Simulation summary

* Al5W (space group P6322), 0.2 at.% excess W: PBEsol + transition-state theory with r²SCAN vibrations (remark: the same calculation in r2SCAN missed its lab check on diffusion in compounds; a lower path may exist) Arrhenius activation energy at 300 °C of the net-transport (not tracer) diffusivity of W (along c) 3.16 eV, log10 of the net-transport (not tracer) diffusivity of W in cm²/s at 100 °C (along c) -46.2, log10 of the net-transport (not tracer) diffusivity of W in cm²/s at 300 °C (along c) -31.3, log10 of the net-transport (not tracer) diffusivity of W in cm²/s at 400 °C (along c) -27.2